Simulation summary

Calculations on a neutral N atom on Si's site in clean Si(001)-(2×1) under −1.5% biaxial strain (2.29 nm² cell) with r²SCAN+rVV10 (remark: includes a rearrangement of the surface) yield a mean length of the N atom's bonds to the host (in the top atomic layer) of 1.81 Å, a mean length of the N atom's bonds to the host (in the third atomic layer (between the dimer rows)) of 1.83 Å, a mean length of the N atom's bonds to the host (in the third atomic layer (under a dimer row)) of 1.94 Å, a mean length of the N atom's bonds to the host (in the fourth atomic layer (between the dimer rows)) of 1.83 Å, a mean length of the N atom's bonds to the host (in the fourth atomic layer (under a dimer row)) of 1.81 Å and a mean length of the N atom's bonds to the host (in the sixth atomic layer) of 2.00 Å.